First-principles data

With RPBE, we obtain for substitutional Mo–V_Al pair diffusion along the Σ3 (112)[11̄0] symmetric tilt grain boundary in CsCl-type IrAl (remark: not checked against measurements; not relaxed in its magnetic state) a migration energy barrier in the [11̄0] direction of 2.70 eV.
With optB86b-vdW on r²SCAN geometries, we obtain for Sc diffusion via vacancies in NiSi (nickel monosilicide) in Pnma, No. 62 (on Ni's site, paired with a vacancy of Ni, axes b < a < c) (remark: not checked against measurements; an upper bound; activation energies built on it missed their lab check) a diffusion barrier along [010] of 2.30 eV, an upper bound on the migration barrier for three-dimensional diffusion of 2.89 eV and an energy of the highest solute–vacancy exchange transition state above the lowest-energy solute–vacancy pair of 0.62 eV.
With DFT-r2SCAN, we obtain for Si diffusion via vacancies in Ni₂Al₃ in P3̄m1, No. 164 (on Al's site, paired with a vacancy of Al) (remark: not checked against measurements; activation energies built on it missed their lab check) a migration energy in the (001) plane of 1.18 eV, an upper bound on the migration barrier for three-dimensional diffusion of 1.27 eV and an energy of the highest solute–vacancy exchange transition state above the lowest-energy solute–vacancy pair of 1.18 eV.
Calculations on Rhᵢ diffusion in Nb₂N (diniobium nitride) in P3̄1m, No. 162 with optB86b-vdW on r²SCAN geometries (remark: not checked against measurements; a lower, disordered structure isn't counted) yield a migration energy in the (001) plane of 0.66 eV, an E_m (3D) of 1.85 eV and a solution energy at the highest saddle point, relative to bulk Rh of 5.79 eV.
Calculations on Inᵢ diffusion in V₂AlC (vanadium aluminum carbide) in P6₃/mmc, No. 194 with RPBE on r²SCAN geometries (remark: not checked against measurements) yield a migration energy in the (001) plane of 0.99 eV, an upper bound on the migration barrier for three-dimensional diffusion of 8.18 eV, a solution energy at the highest saddle point, relative to bulk In of 5.29 eV, an energy of the true interstitial relative to the lowest-energy configuration, in which it occupies a host site of 0.95 eV and an interstitial migration energy E_m along a path that never takes a substitutional site of 7.46 eV.
With DFT-PBEsol, we obtain for diffusion of the pair of substitutional Al and a vacancy on Ta sites along the (10-13) twin boundary in WC-type TaN (remark: not checked against measurements) a migration energy barrier in the [12̄10] direction of 2.51 eV and a migration energy barrier in the [303̄2̄] direction of 5.34 eV.
With PBEsol on r²SCAN geometries, we obtain for La migration by the vacancy mechanism in Re in P63/mmc (on Re's site, paired with a vacancy of Re) (remark: not checked against measurements) an E_m (3D) of 2.67 eV and an energy of the highest solute–vacancy exchange transition state above the lowest-energy solute–vacancy pair of 2.67 eV.
Calculations on Cd migration by the vacancy mechanism in MgO in Fm-3m (path: the lowest for long-range travel, on Mg's site, paired with a vacancy of Mg, charge -2) with DFT-HSE06 (remark: not checked against measurements) yield a diffusion barrier of 2.05 eV, an activation volume for migration (positive when the barrier increases with pressure) of 5.5 Å3, a rate of change of the diffusion barrier with equibiaxial tensile strain in the (001) plane, lowest value over orientations of -126 meV/%, a highest slope of migration energy vs. tensile biaxial strain in the (001) plane among hop orientations of -54 meV/%, a minimum strain derivative of the migration barrier over orientations, uniaxial stress along [110] (tensile strain positive) of -146 meV/% and a max. dE_m/dε over orientations (uniaxial stress ∥ [110], tensile ε > 0) of 26 meV/%.
With optB86b-vdW on r²SCAN geometries, we obtain for Ag diffusion via vacancies in Ru₂Al₃ in I4/mmm, No. 139 (on Ru's site, paired with a vacancy of Ru) (remark: not checked against measurements; an upper bound; activation energies built on it missed their lab check) a migration energy in the (001) plane of 3.22 eV, an upper bound on the migration barrier for three-dimensional diffusion of 6.36 eV and an energy of the highest solute–vacancy exchange transition state above the lowest-energy solute–vacancy pair of 2.08 eV.
With optB86b-vdW on r²SCAN geometries, we obtain for Sn diffusion via vacancies in ZrC (zirconium monocarbide) in Fm3̄m, No. 225 (on Zr's site, paired with a vacancy of Zr) (remark: not checked against measurements; a lower path may be missing; activation energies built on it missed their lab check) an E_m (3D) of 5.62 eV and an energy of the highest solute–vacancy exchange transition state above the lowest-energy solute–vacancy pair of 3.76 eV.
Calculations on interstitial vanadium diffusion in ZrSi₂ (zirconium disilicide) in Cmcm, No. 63 (axes c < a < b) with DFT-r2SCAN (remark: not checked against measurements) yield a migration energy in the (010) plane of 3.05 eV, an upper bound on the migration barrier for three-dimensional diffusion of 5.74 eV and a solution energy at the highest saddle point, relative to bulk V of 3.82 eV.
With RPBE on r²SCAN geometries, we obtain for Al diffusion via vacancies in IrSi (iridium monosilicide) in Pnma, No. 62 (on Si's site, paired with a vacancy of Si, axes b < a < c) (remark: not checked against measurements; activation energies built on it missed their lab check) a diffusion barrier along [010] of 1.05 eV, an upper bound on the migration barrier for three-dimensional diffusion of 1.52 eV and an energy of the highest solute–vacancy exchange transition state above the lowest-energy solute–vacancy pair of 0.66 eV.
With DFT-r2SCAN, we obtain for the Mo vacancy at the Si-terminated MoSi₂(101) surface (C11b structure) (ideal cut, lowest-energy termination) (remark: this method missed its lab check on pure metals' adatoms; its lowest form is Si vacancy plus Si on Mo's site; a lower path may exist; may depend on the cell's size; may not be converged with the cell's size; uses lower magnetic states in which it wasn't relaxed; this ideal face wouldn't be stable in equilibrium) an activation energy for migration along [010] of 2.65 eV, an activation energy for diffusion along [010] (formation + migration), stoichiometric crystal at 300 °C of 3.20 eV, a migration barrier along [010] relative to the lowest metastable state on the path of 2.52 eV, an E_saddle (along [010], relative to the unreconstructed defect) of 2.20 eV, a migration energy perpendicular to [010] of 4.01 eV and a diffusion activation energy Q = E_f + E_m across [010], stoichiometric crystal at 300 °C of 4.57 eV.
With PBEsol on r²SCAN geometries, we obtain for Nb diffusion via vacancies in Pd₂Si (palladium silicide) in P6̄2m, No. 189 (on Pd's site, paired with a vacancy of Pd) (remark: not checked against measurements; activation energies built on it missed their lab check) a migration energy in the (001) plane of 1.91 eV and an energy of the highest solute–vacancy exchange transition state above the lowest-energy solute–vacancy pair of 1.91 eV.
Calculations on Moᵢ diffusion in Ta₅N₆ in P6₃/mcm, No. 193 with DFT-r2SCAN (remark: not checked against measurements; the ideal crystal is unstable in this method; a lower path may be missing; may be a little too low, as the path may rely on the cell's periodic images) yield a migration energy in the (001) plane of 3.96 eV, an upper bound on the migration barrier for three-dimensional diffusion of 6.69 eV and a solution energy at the highest saddle point, relative to bulk Mo of 6.61 eV.
Calculations on Mn diffusion via vacancies in MoP (molybdenum phosphide) in P6̄m2, No. 187 (on P's site, paired with a vacancy of P) with optB86b-vdW on r²SCAN geometries (remark: not checked against measurements; an upper bound; activation energies built on it missed their lab check) yield a migration energy in the (001) plane of 1.81 eV, an upper bound on the migration barrier for three-dimensional diffusion of 3.51 eV and an energy of the highest solute–vacancy exchange transition state above the lowest-energy solute–vacancy pair of 0.70 eV.
Calculations on Li migration by the vacancy mechanism in TaB2 in P6/mmm (on Ta's site, paired with a vacancy of Ta) with RPBE on r²SCAN geometries (remark: not checked against measurements; activation energies built on it missed their lab check) yield a migration energy in the (001) plane of 5.87 eV, an upper bound on the migration barrier for three-dimensional diffusion of 8.20 eV and an energy of the highest solute–vacancy exchange transition state above the lowest-energy solute–vacancy pair of 1.97 eV.
Calculations on Pt diffusion via vacancies in NbB₂ (niobium diboride) in P6/mmm, No. 191 (on Nb's site, paired with a vacancy of Nb) with PBEsol on r²SCAN geometries (remark: not checked against measurements; activation energies built on it missed their lab check) yield a migration energy in the (001) plane of 5.23 eV, an upper bound on the migration barrier for three-dimensional diffusion of 8.02 eV and an energy of the highest solute–vacancy exchange transition state above the lowest-energy solute–vacancy pair of 0.62 eV.
With DFT-r2SCAN, we obtain for Tiᵢ diffusion in NbC (niobium(IV) carbide) in Fm3̄m, No. 225 (remark: not checked against measurements) an E_m (3D) of 0.80 eV and a solution energy at the highest saddle point, relative to bulk Ti of 8.11 eV.
With PBEsol on r²SCAN geometries, we obtain for Mo diffusion via vacancies in NbSi₂ (niobium disilicide) in P6₂22, No. 180 (on Nb's site, paired with a vacancy of Nb) (remark: not checked against measurements; an upper bound; activation energies built on it missed their lab check) a diffusion barrier along [001] of 5.16 eV, an upper bound on the migration barrier for three-dimensional diffusion of 5.24 eV and an energy of the highest solute–vacancy exchange transition state above the lowest-energy solute–vacancy pair of 5.14 eV.
Calculations on Ruᵢ diffusion in RhSi (rhodium silicide) in Pnma, No. 62 (axes b < a < c) with DFT-r2SCAN (remark: not checked against measurements) yield a diffusion barrier along [010] of 1.28 eV, a migration energy in the (001) plane of 2.32 eV, an E_m (3D) of 2.42 eV, a solution energy at the highest saddle point, relative to bulk Ru of 4.38 eV, an energy of the true interstitial relative to the lowest-energy configuration, in which it occupies a host site of 0.32 eV and an interstitial migration energy E_m along a path that never takes a substitutional site of 1.85 eV.
With DFT-PBEsol, we obtain for Pdᵢ diffusion in zinc-blende ZnS (path: the lowest for long-range travel, charge 0) (remark: not checked against measurements) a diffusion barrier of 0.46 eV, an activation volume for migration (positive when the barrier increases with pressure) of 4.4 Å3, a rate of change of the diffusion barrier with equibiaxial tensile strain in the (001) plane, lowest value over orientations of -19 meV/%, a highest slope of migration energy vs. tensile biaxial strain in the (001) plane among hop orientations of -13 meV/%, a minimum strain derivative of the migration barrier over orientations, uniaxial stress along [110] (tensile strain positive) of -22 meV/% and a max. dE_m/dε over orientations (uniaxial stress ∥ [110], tensile ε > 0) of 8 meV/%.
With PBEsol on r²SCAN geometries, we obtain for Ir diffusion via vacancies in OsAl in Pm3̄m, No. 221 (on Os's site, paired with a vacancy of Os) (remark: not checked against measurements; an upper bound; activation energies built on it missed their lab check) an E_m (3D) of 3.11 eV and an energy of the highest solute–vacancy exchange transition state above the lowest-energy solute–vacancy pair of 3.03 eV.
With DFT-r2SCAN, we obtain for Si diffusion via vacancies in HfB₂ (hafnium diboride) in P6/mmm, No. 191 (on Hf's site, paired with a vacancy of Hf) (remark: not checked against measurements; activation energies built on it missed their lab check) a migration energy in the (001) plane of 4.86 eV, an upper bound on the migration barrier for three-dimensional diffusion of 8.58 eV and an energy of the highest solute–vacancy exchange transition state above the lowest-energy solute–vacancy pair of 4.86 eV.
Calculations on K diffusion via vacancies in Ag (elemental silver) in Fm3̄m, No. 225 (on Ag's site, paired with a vacancy of Ag) with PBEsol on r²SCAN geometries (remark: not checked against measurements) yield an E_m (3D) of 0.75 eV, an energy of the highest solute–vacancy exchange transition state above the lowest-energy solute–vacancy pair of 0.04 eV and an E_b(solute–vacancy), with E_b > 0 for attraction of 0.45 eV.
Calculations on Cr diffusion via vacancies in NiAl (nickel monoaluminide) in Pm3̄m, No. 221 (on Al's site, paired with a vacancy of Al) with optB86b-vdW on r²SCAN geometries (remark: not checked against measurements; activation energies built on it missed their lab check) yield an E_m (3D) of 2.18 eV and an energy of the highest solute–vacancy exchange transition state above the lowest-energy solute–vacancy pair of 2.18 eV.
Calculations on Pdᵢ diffusion in monoclinic zirconium oxide (path: the lowest for long-range travel within one plane, charge +2) with DFT-HSE06 (remark: not checked against measurements) yield a diffusion barrier of 3.54 eV, an activation volume for migration (positive when the barrier increases with pressure) of 10.4 Å3, a biaxial strain sensitivity of the activation energy for migration, (001) plane, tension positive of 199 meV/% and a change in migration barrier per unit tensile strain, uniaxial stress along [100] of -23 meV/%.
Calculations on Ga diffusion via vacancies in WC (tungsten carbide) in P6̄m2, No. 187 (on W's site, paired with a vacancy of W) with optB86b-vdW on r²SCAN geometries (remark: not checked against measurements; activation energies built on it missed their lab check) yield a migration energy in the (001) plane of 3.31 eV, an upper bound on the migration barrier for three-dimensional diffusion of 4.12 eV and an energy of the highest solute–vacancy exchange transition state above the lowest-energy solute–vacancy pair of 0.76 eV.
With DFT-r2SCAN, we obtain for Sc diffusion via vacancies in RuAl (ruthenium aluminide) in Pm3̄m, No. 221 (starting from Sc on Ru's site and a vacancy of Ru, whose lowest pair has Sc moved to Al's site) (remark: not checked against measurements; an upper bound; activation energies built on it missed their lab check) an E_m (3D) of 2.18 eV and an energy of the highest solute–vacancy exchange transition state above the lowest-energy solute–vacancy pair of 1.65 eV.
Calculations on Coᵢ diffusion in Ni₂Si (dinickel silicide) in Pnma, No. 62 (axes b < a < c) with RPBE on r²SCAN geometries (remark: not checked against measurements) yield a diffusion barrier along [010] of 0.41 eV, an E_m (3D) of 0.52 eV, a solution energy at the highest saddle point, relative to bulk Co of 3.40 eV, an energy of the true interstitial relative to the lowest-energy configuration, in which it occupies a host site of 0.22 eV and an interstitial migration energy E_m along a path that never takes a substitutional site of 0.45 eV.
With DFT-PBEsol, we obtain for diffusion of the pair of substitutional F and a vacancy on N sites in bulk rock-salt TiN (remark: not checked against measurements) a migration barrier E_m of 2.91 eV.
With DFT-r2SCAN, we obtain for Au diffusion via vacancies in Os (osmium) in P6₃/mmc, No. 194 (on Os's site, paired with a vacancy of Os) (remark: not checked against measurements) a migration energy in the (001) plane of 3.22 eV, an upper bound on the migration barrier for three-dimensional diffusion of 3.42 eV, an energy of the highest solute–vacancy exchange transition state above the lowest-energy solute–vacancy pair of 1.79 eV and an E_b(solute–vacancy), with E_b > 0 for attraction of 0.65 eV.